At the LDA (VWN) level, Se2 Te1 Zn3 (C222) (remark: doubtful: the gap is so narrow that the bands may be crossed or inverted) shows a calculated band gap of 0.05 eV.

According to PBEsol, Ba3 Nb1 O8 Ta1 (R3m) (remark: doubtful) has a direction-averaged hole mass m_h (harmonic mean) of 2.167 m0.